Calculated properties

According to rev-vdW-DF2//r²SCAN+rVV10, the etch step *W + *O → WO(g) (the W is an adatom, and takes O from the terrace) on W(110) with 0.9 O per nm² on its terrace (1.13 nm² cell) (remark: not checked against measurements; its electronic state is in doubt) has a reaction energy to the separated products of 6.89 eV, a desorption energy of the volatile product of 6.12 eV and a desorption energy of the gas-phase product from its most stable adsorbed configuration found of 6.39 eV.
At the ωB97M-V//ωB97X-D3(BJ) level, the gas-phase dissociative electron attachment e⁻ + Sn(OMe) → Sn⁻ + OCH3 (remark: not checked against measurements) shows a reaction threshold energy from thermochemistry at 0 K of 1.97 eV.
According to DD-PBE0 on HSE06 geometries, substitutional As on the N site (As_N) in α-GaN (charge +1, spin 1/2, about C1 symmetry, nucleus: Ga with 4 N at 1.96 to 1.97 Å, 3.27 Å from the atom with the most spin) (remark: the isotropic part lacks core polarization) has a ⁶⁹Ga isotropic hyperfine coupling of -18.0 MHz and a dipolar hyperfine coupling T(⁶⁹Ga) (A∥ = A_iso + 2T) of 1.23 MHz.
At the r²SCAN on r²SCAN+rVV10 geometries level, the reaction Si-CH3 + H2O → Si-OH + CH4 of one molecule with one Si-CH3 bond in amorphous hydrogenated silicon carbonitride (a-SiCN:H) containing 39 at.% hydrogen (Si36N22C28H54 model) (single site chosen for a low-energy transition state: bond length 1.86 Å, Si under attack with 3 N and 1 C neighbors, departing C with 3 H and 1 Si neighbors and angles to the bond of 109°, 112° and 113°) (remark: the same calculation in r2SCAN+rVV10 missed its lab check on reaction energies; the glass is a bond-switching model) shows a reaction energy ΔE (from the isolated molecule and bare glass, byproduct released as gas, negative if favorable) of -1.27 eV.
At the r²SCAN-D4//ωB97X-D3(BJ) level, the gas-phase ion-pair formation e⁻ + AsHF2 → AsHF⁺ + F⁻ + e⁻ (remark: not checked against measurements) shows a reaction threshold energy from thermochemistry at 0 K of 10.72 eV.
At the r²SCAN level, the F-F pair (F off-centre on a vacant Al site) in Al in Fm-3m (108-site supercell, 2.56 Å apart, on lattice sites 2.82 Å apart, sharing no host neighbours, one F beside 2 Al, one F beside 3 Al) shows a distance of fluorine from its nominal lattice position (lowest of 2 distinct values) of 1.54 angstrom and a distance of fluorine from its nominal lattice position (greatest of 2 distinct values) of 1.64 angstrom.
At the PBEsol level, Mg-doped wurtzite ZnO with Mg on 50% of cation sites ((0001) film, +1% biaxial strain, one Zn24Mg24O48 SQS, lowest-barrier unconstrained switching path found, 48 f.u.) (remark: not checked against measurements) shows a polarisation switching barrier of 48.6 meV per formula unit.
According to optB88-vdW//rev-vdW-DF2, loss of the cyclic CH2CHCHCHCHCH ligand from adsorbed Ru(cyclo-CH2CHCHCHCHCH) to the Ru(10-15) surface, leaving Ru* (remark: the same calculation in rev-vdW-DF2 missed its lab check; DFT didn't follow the whole path) has an activation barrier relative to the adsorbed reactant of 1.13 eV.
At the rev-vdW-DF2//r²SCAN+rVV10 level, the reaction Ni(CO)2* + 2 Cl* → NiCl2(CO)2(g) at the added Ni atom (originally bonded to 4 Cl) on NiCl2(10-14) with one added NiCl2 unit (in-plane supercell area: 1.44 nm2) (remark: not checked against measurements; its electronic state is in doubt) shows an energy required for desorption of the etch product of 1.20 eV.
At the r²SCAN level, the O-O pair (O_i–O_i) in alpha-Al2O3 in R-3c (charge 0, C2 symmetry, local vibrational mode: the 4th highest of 4 found about its light atoms, mostly of atoms other than the defect's O and O) (remark: its lab check passed, but had no case like this; the structure may be metastable in r2SCAN; may lie within the host's longitudinal optical band) shows a mode frequency (harmonic) of 916 1/cm and a vibrational frequency in the harmonic approximation with both oxygen atoms of the defect as oxygen-18 rather than oxygen-16 of 914 1/cm.
According to r²SCAN, a Zn atom (bonded to 4 O at 1.94 to 1.99 Å) in amorphous indium gallium zinc oxide with an atomic ratio of In:Ga:Zn = 2:1:3 (defect-free, melt-quenched sample 2) (remark: such values missed their lab check; a learned potential made the glass) has an electric quadrupole interaction constant C_Q(⁶⁷Zn) of 13.1 MHz and an asymmetry parameter of the nuclear quadrupole interaction of 0.51.
According to LAK with a full core hole on r²SCAN geometries, a random O atom in a-InGaZnO4 model prepared by cooling at 270 K/ps (non-defective) (remark: such values missed their lab check; a learned potential made the glass) has an O K-edge XAS centroid (528–548 eV, 1 eV broadening, calibrated to the measured ZnO peak), averaged over the 3 sites bonded to 1 In and 2 Zn of 538.45 eV and an O K-edge XAS centroid (528–548 eV, 1 eV broadening, calibrated to the measured ZnO peak), averaged over the 3 sites bonded to 1 In and 3 Zn of 538.48 eV.
At the transition-state theory with Eckart tunneling on ωB97M-V//ωB97X-D3(BJ) level, the gas-phase reaction Si(CH3)3(N(CH3)2) + Si(OCH3)(OSiH3)3 → Si(CH3)3(OCH3) + Si(OSiH3)3(N(CH3)2) (second reactant: a molecular model of a methoxy group; surface modeled: silica) (remark: not checked against measurements; part of the path wasn't followed, so the barrier may be higher) shows a decadic logarithm of the reaction rate constant in cm³ per molecule per second at 100 °C in the high-pressure limit of -29.1, a decadic logarithm of the reaction rate constant in cm³ per molecule per second at 200 °C in the high-pressure limit of -27.1, a decadic logarithm of the reaction rate constant in cm³ per molecule per second at 300 °C in the high-pressure limit of -25.7 and a decadic logarithm of the reaction rate constant in cm³ per molecule per second at 400 °C in the high-pressure limit of -24.7.
At the optB88-vdW//rev-vdW-DF2 level, H atom transfer from adsorbed SiHF2 to the Si-terminated C54-TiSi2(111) surface, leaving SiF2* (remark: the same calculation in rev-vdW-DF2 missed its lab check) shows an activation barrier relative to the adsorbed reactant of 0.28 eV.
According to rev-vdW-DF2, the reaction MoH(Cp)* → Mo(Cp)* + H* on Mo(111) has a dTS(Mo-H), breaking bond of 2.56 angstrom, an absolute value of the transition-state imaginary frequency, frozen slab of 316 1/cm, a q_Bader(ads) at the TS of -0.42 e and a ZPE correction to the forward barrier of -0.04 eV.
According to optB86b-vdW, an AbA BcB-stacked WS2 bilayer at 0° twist (out-of-plane pressure of 2 GPa, stacking labeled bottom to top, anions in uppercase) (remark: not checked against measurements) has a VBM relative to the vacuum level above of -5.422 eV and a conduction band minimum relative to the top vacuum level of -4.123 eV.
At the LDA level, wurtzite Al0.67Sc0.33N with C on 2.08% of the anion sites and O on 2.08% of the anion sites (stress-free, one quasi-random Al32Sc16CN46O cell) (remark: not checked against measurements) shows an a of 3.252 angstrom and a c of 4.903 angstrom.
At the transition-state theory on PBE0-D3(BJ) level, the gas-phase reaction SiH2Br2 → SiBr2 + H2 (remark: not checked against measurements) shows a log10(k∞/s⁻¹) at 200 °C of -17.2, a log10(k∞/s⁻¹) at 300 °C of -11.8 and a log10(k∞/s⁻¹) at 400 °C of -8.0.
At the r²SCAN level, a free-standing [111] nanowire (d = 0.81 nm) of cubic Ir in Fm-3m (24 atoms in one repeat length) (remark: magnetic here, unlike the bulk, perhaps spuriously; functionals differ widely on its moments; another spin state competes) shows a largest atomic moment, m_max of 0.60 μB, a minimum local magnetic moment (negative if antiparallel to the largest) of -0.60 μB and a signed sum of atomic magnetic moments in the 24-atom cell of 0.00 μB.
According to r²SCAN + spin-orbit coupling, Ni3Sn-type MoRh3 (relaxed using the r2SCAN functional) has a (ρ₀λ)_a, constant mean free path of 9.91 ×10⁻¹⁶ Ω m², a c-axis ρ₀λ figure of merit in the constant-mean-free-path approximation of 7.87 ×10⁻¹⁶ Ω m² and a ρλ (constant λ, from direction-averaged σ) of 9.12 ×10⁻¹⁶ Ω m².
According to binary-encounter-Bethe (BEB) theory on Hartree-Fock orbitals with an ωB97M-V threshold, gaseous MoCl5(NHtBu) (name: (tert-butylamido)pentachloromolybdenum) (remark: not checked against measurements; Hartree-Fock's electronic state may differ from DFT's) has a total electron-impact ionization cross section at 10 eV of 0.00433 Å², a total electron-impact ionization cross section at 12 eV of 0.369 Å², a total electron-impact ionization cross section at 15 eV of 2.97 Å², a total electron-impact ionization cross section at 20 eV of 9.96 Å², a total electron-impact ionization cross section at 30 eV of 20.1 Å² and a total electron-impact ionization cross section at 50 eV of 28.8 Å².
According to HSE06 on r²SCAN+rVV10 geometries, TiO2 anatase (pseudomorphic (112) layer, equibiaxial strain +1%, crystal symmetry C2/c) (remark: not checked against measurements) has a calculated energy band gap of 3.67 eV.
According to r²SCAN+rVV10, HfI4 adsorbate on a clean CoSi2(111) substrate ending in a Si/Co/Si trilayer (intact molecule, surface coverage 0.91 nm^-2) (remark: not checked against measurements; at best metastable, as a reacted form is lower in r2SCAN+rVV10) has an energy of adsorption, negative when adsorption is favorable of -2.42 eV.
At the r²SCAN+rVV10 level, the reaction GeCl2(g) + Cl* → GeCl3* (insertion in a surface bond) at a surface Ge atom next to Si on Cl-covered Si(001)-2×1 (2.36 nm² cell) (remark: not checked against measurements) shows an activation energy from the adsorbed state of 0.61 eV, an energy of the activated complex with the isolated reactants taken as zero of 0.22 eV, an activation barrier for the reverse reaction of 0.98 eV and an overall activation energy (maximum energy increase from any state to any later state) of 0.61 eV.
According to B3LYP-D4/C-PCM, the second transition state in the aqueous oxidation of the Si-H bond of Si(SiH3)F2-H (a cluster model of silicon) by H2O2 (3 further explicit waters, etchant at 1 mol/L, multistep oxidation; at this point: H-O forms, Si-H breaks, O-O breaks and H transfer) has a silicon–hydrogen separation along the bond to the leaving group of 1.590 angstrom and a magnitude of the imaginary vibrational frequency of 662 1/cm.
At the PBEsol level, an interstitial B atom at the TiN(111)/C54-TiSi2(001) coincidence interface with Ti termination on the TiN side (1 solute per 1.38 nm², 7:19 surface-cell coincidence, twist 4.2°, TiN strain -3.1% and -3.6%, axes set so that a < b < c) (remark: the same calculation in r2SCAN missed its lab check; an idealized interface, with no sites tried inside the TiN; the host has moments that may be an artifact; the interface was relaxed in a higher electronic state; the conductor would break within itself first) shows a change in ideal work of separation per segregant atom, Rice-Wang thermodynamic model, segregant on the TiSi2 fracture surface (negative if embrittling) of 0.33 eV.
At the r²SCAN-D4//ωB97X-D3(BJ) level, the gas-phase dissociative ionization e⁻ + MoCl2(PMe3)2 → MoCl(PMe3)2 + Cl⁺ + 2 e⁻ (remark: not checked against measurements; a ground state's spin is unsure) shows a reaction threshold energy from thermochemistry at 0 K of 17.62 eV.
At the PBEsol level, orthorhombic Sr3Tl5 in Cmcm (DFT-r2SCAN optimised structure, b0 < a0 < c0) shows an average Fermi velocity of 4.42 ×10⁵ m/s.
At the r²SCAN-D4//PBE0-D3(BJ) level, the gas-phase reaction cyclo[C(CH(CH3)2)CH2CH2C(CH3)CHCH] → cyclo[C(C(CH3)2)CH2CHC(CH3)CHCH] + H2 (remark: the same calculation in ωB97M-V missed its lab check on main-group barriers) shows an Eyring activation enthalpy at 298 K (single step) of 403.8 kJ/mol.
At the binary-encounter-Bethe (BEB) theory on Hartree-Fock orbitals with an ωB97M-V threshold level, gaseous NH2I (name: iodoamine) (remark: not checked against measurements) shows a rate coefficient for ionization by electron impact (Maxwell–Boltzmann distribution, k_BT_e = 2 eV) of 4e-16 m³/s, a rate coefficient for ionization by electron impact (Maxwell–Boltzmann distribution, k_BT_e = 3 eV) of 2.7e-15 m³/s, a rate coefficient for ionization by electron impact (Maxwell–Boltzmann distribution, k_BT_e = 5 eV) of 1.5e-14 m³/s and a rate coefficient for ionization by electron impact (Maxwell–Boltzmann distribution, k_BT_e = 10 eV) of 6.5e-14 m³/s.
At the r²SCAN level, O migration by the interstitial mechanism in zinc-blende AlAs in F-43m (path: the lowest for long-range travel, charge -2) (remark: a rival form or path lies close; not checked against measurements) shows a migration volume ΔVm = ∂Em/∂P of -4.1 Å³, a rate of change of the diffusion barrier with equibiaxial tensile strain in the (001) plane, lowest value over orientations of 8 meV/%, a biaxial strain sensitivity of the activation energy for migration, (001) plane, tension positive, signed maximum over orientations of 44 meV/%, a minimum strain derivative of the migration barrier over orientations, uniaxial stress along [110] (tensile strain positive) of -66 meV/% and a highest change in migration barrier per unit tensile strain over all orientations, uniaxial stress along [110] of 74 meV/%.
According to PBEsol, orthorhombic Zr2Ga3 in Fdd2 (r2SCAN-optimized geometry with lattice parameters c < a < b) has an areal ballistic conductance for transport normal to the (111) plane of 0.437 ×10¹⁵ S/m².